compound & symmetry & system & theory & remark & result \\
\hline
ZrHfSi₂O₈ & I-4m2 & antimony dopant on a silicon site (site 1 of 2), 1 out of 6 & DFT-PBEsol & - & lattice constant a 6.631 Å; lattice constant c 6.153 Å; mean distance from the doped site to its 4 nearest neighbours 1.926 Å; change in volume per atom 4.298 % \\
TaTiGe₂Si₂ & F222 & - & PET-OMat-S (machine-learned potential) & - & lowest optical phonon at the zone centre (negative if imaginary) 125.8 cm⁻¹ \\
LaRu2P2 & I4/mmm & Sb substituting for P, 1 in 10 & DFT-r2SCAN & - & lattice constant a 4.062 Å; lattice constant c 11.01 Å; mean distance from the doped site to its 4 nearest neighbours 2.600 Å; change in volume per atom 2.319 % \\
NbWCN & P3m1 & Sn substituting for W, 1 in 9 & PET-OMAD-S (machine-learned potential) & - & substitution energy 4.0 eV \\
AuScSi & P-6m2 & (11-20) slab, 6.3 Å thick & DFT-r2SCAN & - & surface energy 1.6 J/m2 \\
TaSiC₂ & P3m1 & scandium dopant on a tantalum site (site 1 of 4), 1 out of 12 & DFT-PBEsol & - & substitution energy -0.7 eV \\
Hg₃Li & - & (0001) slab, thickness t ≈ 7 Å & DFT (LDA) & doubtful & density of states within about 0.2 eV of the Fermi level 0.447 states/eV per atom \\
CdPbSeTe & P3m1 & - & PET-OMAD-S+D3(BJ) (machine-learned potential) & - & volume 36 Å³/atom \\
Al₂CuAg & Pmmm & - & DFT (LDA) & - & density of states within about 0.2 eV of the Fermi level 0.286 states/eV per atom; mean Fermi velocity 10.60 10⁵ m/s \\
NbTiSi₄ & Amm2 & - & MACE-MPA-0 (machine-learned potential) & - & energy of formation -0.5 eV/atom \\
Hf2ZrTiSi4 & Pm & Y substituting for Hf (site 2 of 2), under +4.5% of biaxial strain in the (001) plane (on the ordered crystal's own axes), 25% Y & SCAN & - & density of states within about 0.4 eV of the Fermi level 0.346 states/eV per atom \\
IrTe₂ & C2/m & - & DFT-PBEsol & - & density of states within about 0.4 eV of the Fermi level 0.255 states/eV per atom \\
CdHg5S6 & P31m & - & Stillinger-Weber (force field) & - & shear modulus (Hill average) 26.72 GPa; Young's modulus (Hill average) 70.79 GPa; highest zone-centre vibration of the computed cell 356.0 cm⁻¹; energy of mixing from CdS and HgS in the P63mc structure 0.018 meV/atom; Poisson's ratio (Hill average) 0.325; longitudinal speed of sound in a polycrystal 3.776 km/s \\
γ-TiCu & P4/nmm & (101) surface, 13.8 Å film & DFT-r2SCAN & - & work function 4.4 eV \\
WSSe & - & Bi substituting for Se in a sheet, 14.3% Bi & DFT-r2SCAN & doubtful & work function 4.8 eV \\
Cu2InGaO4 & P-3m1 & - & rSCAN & - & calculated smallest direct gap 1.497 eV \\